Computed values

low-cristobalite SiO<sub>2</sub> (101) facet terminated by single silanols at 4.9/nm², Sn atom (in C4H12N2Sn; bonded to 2 N, and to O of the surface) of the adsorbed product of the step O-Sn(NMe2)3* + H → O-Sn(NMe2)2* + HNMe2 (earlier: Sn(NMe2)4 binds at O-H and loses NMe2 as HNMe2), coverage = 0.61/nm2 by HSE06 ΔSCF on r2SCAN+rVV10 geometries (remark: not checked against measurements; the product may have lower forms) => core-level Sn 3d5/2 binding-energy shift (relative to Sn bonded to 4 N in gaseous Sn(NMe2)4) 0.45 eV